DFT results

* bare Ru(0001), reaction HfCp2Cl2 → Hf(C5H5)2Cl* + Cl* (HfCp2Cl2 = dichlorobis(cyclopentadienyl)hafnium) at a full inhibitor layer of bis(dimethylamino)dimethylsilane (bound by SiMe2(NMe2)2 → SiC6H17N2* + ½ H2; 1.9 per nm²), less one molecule per cell,, 1.57 nm² cell: rev-vdW-DF2//r2SCAN+rVV10 (remark: not checked against measurements; from a constrained structure, not a true saddle) apparent activation energy relative to the separated reactants -0.32 eV, energy barrier with respect to the adsorbed state 0.72 eV, inhibitor-induced shift in transition-state energy (inhibited minus uninhibited surface, each at its best site) 1.40 eV
* pristine W(110), reaction Mo(CO)6 → Mo(CO)5* + CO* at a full inhibitor layer of trimethoxy(propyl)silane (bound by Si(nPr)(OMe)3 → SiC5H13O2* + CH2O* + ½ H2; 2.0 per nm²), less one molecule per cell,, surface cell area 1.48 nm²: rev-vdW-DF2//r2SCAN+rVV10 (remark: not checked against measurements; from a constrained structure, not a true saddle; the reference layer relaxed to a lower form) apparent activation energy relative to the separated reactants -4.10 eV, inhibitor-induced shift in transition-state energy (inhibited minus uninhibited surface, each at its best site) 0.74 eV
* a-Al2O3 slab with 7.2 surface OH per nm², reaction InCp → In* + C5H5* (InCp = (cyclopentadienyl)indium), surface cell area 1.11 nm²: rev-vdW-DF2//r2SCAN+rVV10 (remark: r2SCAN+rVV10 missed its lab check on barriers; a higher saddle may lie on the way; one patch of a glass that a learned potential made; other bonds change too; the slab has a lower form) apparent activation energy relative to the separated reactants 0.12 eV
* a-HfO2 slab with 6.7 surface OH per nm², reaction O-H* + Ru(tmm)(CO)3 → O-Ru(CO)3(tmm·H)* (Ru(tmm)(CO)3 = tricarbonyl(trimethylenemethane)ruthenium) at a full inhibitor layer of butylphosphonic acid (bound by BuPO3H2 + OH* → PC4H10O3* + H2O; 3.3 per nm²), less one molecule per cell,, surface cell area 1.19 nm²: HSE06-D3(BJ)//r2SCAN+rVV10 (remark: not checked against measurements; from a constrained structure, not a true saddle; one patch of a glass that a learned potential made; the true top may be higher) apparent activation energy relative to the separated reactants 0.34 eV, energy barrier with respect to the adsorbed state 1.19 eV, inhibitor-induced shift in transition-state energy (inhibited minus uninhibited surface, each at its best site) -0.05 eV
* amorphous Si3N4 with 4.3×10¹⁴ cm⁻² NH2 and 4.3×10¹⁴ cm⁻² NH, reaction RuCpEt(CO)2 → RuC9H10O2* (in which the surface's Si-N bond parts; RuCpEt(CO)2 = dicarbonyl(cyclopentadienyl)(ethyl)ruthenium) at a full inhibitor layer of acetic acid (bound by AcOH + NH2* → C2H3O2* + NH3; 4.3 per nm²), less one molecule per cell,, surface cell area 1.16 nm²: HSE06-D3(BJ)//r2SCAN+rVV10 (remark: not checked against measurements; its edge-sharing tetrahedra may be unusually reactive; one patch of a glass that a learned potential made; the slab has a lower form) apparent activation energy relative to the separated reactants 0.54 eV, energy barrier with respect to the adsorbed state 1.40 eV, inhibitor-induced shift in transition-state energy (inhibited minus uninhibited surface, each at its best site) 0.27 eV, energy of the adsorbed products relative to the separated reactants -0.85 eV
* methylated amorphous SiO2 with 2.8 Si-CH3/nm² and 1.4 OH/nm² (model of SiOCH), reaction [C2H3O2]* + Ru(dmpd)2 → dmpd* + [C2H3O2]Ru(dmpd) (Ru(dmpd)2 = bis(2,4-dimethylpentadienyl)ruthenium) at a full inhibitor layer of acetic acid (bound by AcOH + OH* → C2H3O2* + H2O; 0.7 per nm²), surface cell area 1.45 nm²: optB88-vdW//r2SCAN+rVV10 (remark: not checked against measurements; a higher saddle may lie on the way; a spectator ligand has slipped on or left its metal; from a constrained structure, not a true saddle; one patch of a glass that a learned potential made; the slab may have a lower form) apparent activation energy relative to the separated reactants 2.71 eV, energy barrier with respect to the adsorbed state 3.55 eV
* TiN(100) (clean surface), reaction MoO2Cl2 → MoO2Cl* + Cl* at a full inhibitor layer of bis(dimethylamino)dimethylsilane (bound by SiMe2(NMe2)2 → SiC4H12N* + C2H6N*; 1.1 per nm²), less one molecule per cell,, surface cell area 1.78 nm²: r2SCAN+rVV10 (remark: not checked against measurements; its electronic state is in doubt) apparent activation energy relative to the separated reactants -4.31 eV, energy barrier with respect to the adsorbed state 0.85 eV, inhibitor-induced shift in transition-state energy (inhibited minus uninhibited surface, each at its best site) -0.36 eV, energy of the adsorbed products relative to the separated reactants -4.57 eV
* pristine Cu(111), reaction RuO4 → RuO4* (between the inhibitors) at a full inhibitor layer of benzotriazole (bound by benzotriazole → C6H4N3* + ½ H2; 4.7 per nm²), less one molecule per cell,, surface cell area 1.48 nm²: rev-vdW-DF2//r2SCAN+rVV10 (remark: not checked against measurements; the inhibitors move aside, over an unknown barrier; the top may be a constrained point on the way into the layer) apparent activation energy relative to the separated reactants -0.24 eV